| Formula | Symmetry | Functional | Remark | Alloy formation energy referenced to the Fm-3m phases of silver and palladium [meV atom⁻¹] |
|---|---|---|---|---|
| L10 AgPd | - | EAM (force field) | - | 76.51 |
| cubic AgPd3 | Pm-3m | DFT-LDA | doubtful | -15.48 |